(110)-oriented rock-salt MgO/BeO superlattice, 5 and 1 cation planes in turn, stress-free, space group Pm
functional: r2SCAN+rVV10
remark: not checked against measurements
average distance from Mg to its bonded neighbors: 2.088 angstrom
shortest Mg bond length: 2.023 angstrom
effective coordination number (ECoN) of Mg: 5.9
max. Mg displacement from ideal site: 0.13 angstrom
average distance from Be to its bonded neighbors: 1.584 angstrom
shortest Be bond length: 1.575 angstrom

zinc-blende SiGe, carbon-on-silicon substitution, an ordered alloy, charge 0, atom: Ge with 1 C at 2.10 Å and 3 Si at 2.44 to 2.45 Å, 2.1 Å from the defect
functional: PBEsol ΔSCF on r2SCAN geometries
remark: such values missed their lab check; metastable, as the same atoms form a lower defect; one k-point can split like atoms by about 0.3 eV
ΔE_B(Ge 2p) relative to the perfect crystal: 0.31 eV

monoclinic indium gallium zinc oxide (InGaZnO4) (P2/m, #10), iron-on-gallium substitution, Ga and Zn ordered in rows, charge 0, spin 5/2, about Cs symmetry, nucleus: Fe with 5 O at 1.89 to 2.17 Å, part of the defect and with the most spin
functional: r2SCAN on HSE06 geometries
remark: transition-metal guests' couplings missed their lab check; the orbital term is left out, and may be large
⁵⁷Fe isotropic HFC constant: -15.4 MHz
⁵⁷Fe dipolar hyperfine parameter A_dip (A∥ = A_iso + 2A_dip): 0.08 MHz

gaseous CCl2I, name: dichloroiodomethyl radical
functional: ωB97M-V//ωB97X-D3(BJ)
carbon 2p content of the orbital vacated by vertical electron removal: 47 %
chlorine 3p content of the orbital vacated by vertical electron removal: 28 %
iodine 5p content of the orbital vacated by vertical electron removal: 17 %
contribution from outside the free atoms' occupied shells to the orbital emptied by vertical ionisation: 5 %
RMS radius of the orbital vacated by vertical ionization: 1.8 angstrom

(0001)-oriented wurtzite Al0.67Sc0.33N between shorted (111)-oriented aluminum electrodes, 8 cation planes thick, ordered alloy with zigzag chains of the rarer cation, fcc Al strained to fit the film, abrupt single-domain model, with 2/3 N added for each outermost cation at its top interface, polarized away from the top interface
functional: r2SCAN+rVV10
remark: not checked against measurements; an electrode reconstructed
out-of-plane polarization ratio P_mid-film/P_bulk: 100 %

Si(OH)2 + Cl⁺ + 2e⁻ channel in the electron ionization of gas-phase SiCl(OH)2
functional: B2GP-PLYP-D3(BJ)//ωB97X-D3(BJ)
remark: not checked against measurements
0 K thermochemical threshold energy: 15.60 eV

Ia-3 phase of In2O3 in which aluminum substitutes for 6.25% of the indium atoms (1.9×10²¹ dopants per cm³), periodic array of neutral dopants, site beside 6 O, at the undoped r2SCAN lattice, site symmetry -3, no spin-orbit coupling
functional: r2SCAN
remark: the same calculation in HSE06 missed its lab check; another form is close in energy, and other methods may prefer it; other states lie between the host-like edges
calculated change in the gap between the host-like VBM and CBM on doping: 0.014 eV

Σ3 asymmetric tilt GB in fcc Cu, (22-1) plane of one grain facing (001) of the other, tilt axis [1-10]
functional: PBEsol
remark: not checked against measurements
work of separation, W_sep: 3.03 J/m^2

gaseous RhOI⁺, quartet, cation of: iodooxorhodium
functional: ωB97X-D3(BJ)
remark: a ground state's spin is unsure
ω_harm (mode 1 of 3, numbered by increasing wavenumber): 161 1/cm
ω_harm (mode 2 of 3, numbered by increasing wavenumber): 220 1/cm
ω_harm (mode 3 of 3, numbered by increasing wavenumber): 993 1/cm

amorphous Si3N4 with NH2 and NH (rearranged, 3.4 NH2/nm² replaced by F), 1.16 nm² cell
functional: r2SCAN+rVV10
remark: one patch of a glass that a learned potential made
initial-state mean Bader charge of the surface silicon atoms that go on to bond 1 added F: 3.19 e
Q_Bader (mean, after modification) of surface Si bonded to 1 added F: 3.24 e
pre-modification average Si–N back-bond distance (bonds that remain unbroken) at surface Si sites that bind 1 added F: 1.758 angstrom
average backbond length to N after the modification for surface Si bound to 1 of the added F (intact backbonds only): 1.744 angstrom

a single Ru adatom on one layer of pseudomorphic Ag on Ru(0001)
functional: PBEsol
remark: the same calculation in r2SCAN+rVV10 missed its lab check on metal adatoms; the added element's arrangement is assumed
ΔE_ads from the free atom (negative = exothermic): -3.128 eV

polar Pca2₁ Hf0.5Zr0.5O2 containing Ga on 6.25% of cation sites together with compensating O-site vacancies on 1.56% of O sites, (001) film at -1% biaxial strain, one quasi-random Hf15Zr15Ga2O63 cell, uniform polarization reversal with the polar and spacer layers swapping roles
functional: LDA
remark: the same calculation in r2SCAN+rVV10 missed its lab check; real films switch at far lower fields
intrinsic coercive field for forward switching, from the steepest slope of the energy path: 7.7 MV/cm
E_c,int from the path's maximum slope, backward direction: 5.8 MV/cm

ZnO (P63mc), wurtzite structure, in tension along [0001], other stresses relaxed
functional: r2SCAN
volume strain ε_V in tension at ε = 15%: 6.5 %
volume strain ε_V in tension at ε = 16.6%: 8.2 %
volume strain ε_V in tension at ε = 17.5%: 9.6 %
volume strain ε_V in tension at ε = 18.1%: 10.5 %
volume strain ε_V in tension at ε = 18.8%: 12.7 %
volume strain ε_V in tension at ε = 20%: 22.1 %

polar orthorhombic Hf0.5Zr0.5O2 (space group Pca2₁), (011) film at -3% biaxial strain, one quasi-random Hf16Zr16O64 cell, single domain, axis 1 the long one and 3 along the polarization as counted from fluorite
functional: LDA
remark: not checked against measurements
C11: 479 GPa
C22: 455 GPa
C33: 404 GPa
C23: 159 GPa
C13: 166 GPa
C12: 211 GPa

interstitial B at the metastable form of the Σ5 (310)[001] symmetric tilt grain boundary in θ-CuAl2, one solute atom per 0.91 nm²
functional: PBEsol
remark: not checked against measurements
segregation energy of the most favorable segregation site, with respect to an interstitial site in bulk CuAl2 (negative for binding): -0.67 eV

gas-phase reaction SnF4 + H2O → SnF3(OH) + HF
functional: r2SCAN-D4//PBE0-D3(BJ)
remark: not checked against measurements
enthalpy of reaction at 298 K: 19.0 kJ/mol